Crystal	Case	Functional	Remark	Nuclear quadrupole coupling constant C_Q of ¹⁷O [MHz]
amorphous InGaZnO4 of low density (4.75 g/cm³)	O atom (bonded to 1 In, 1 Ga and 1 Zn; 3.39 Å from the defect) at an O vacancy with one H 4.1 Å away (charge +1; as H on metal; the missing O was bonded to 2 Ga and 1 Zn; the metals nearest to the vacant site are Zn at 2.0 Å, Ga at 2.5 Å, Ga at 3.3 Å, In at 3.6 Å and In at 3.7 Å)	LAK on r2SCAN geometries	such values missed their lab check; a learned potential made the glass; includes a lasting rearrangement of the glass	5.21